First-principles data

Within HISS, the (110) surface of MoRu2Ni2 (space group I4mm) (5.5 Å film) is found to have a workfunction of 4.70 eV. The (110) surface of MgTiCuIn (space group P4mm) (10.7 Å film) was studied in DFT (r2SCAN), where its workfunction equals 4.06 eV. Within DFT (PBEsol), Ba3Ca (1 1 0) (space group #123) (16.9 Å thin film) is found to have a workfunction of 2.50 eV. Ti2Ni3Cu3 (10-10) (space group #155) (9.8 Å thin film) was studied in SOGGA, where its workfunction equals 4.28 eV.